Calculated properties

r2SCAN predicts that AlInO$_{8}$W$_{2}$ (No. 164) has a volume of 17 Å^3/atom.